1. Sc3InN4 (I4/mmm), at 6 GPa: HSE03 theoretical direct gap Eg,dir 1.565 eV
2. W2SO5 (P4mm), +1.5% biaxial strain in the (110) plane: PBE0 theoretical direct gap Eg,dir 2.584 eV